gaseous BaMe, name: methylbarium by ωB97M-V//ωB97X-D3(BJ) => Ba 6s character of the orbital vacated on vertical ionization 88 %, weight of the vertical-ionisation hole orbital outside the span of the occupied free-atom shells 9 %, RMS radius of the orbital vacated by vertical ionization 2.8 angstrom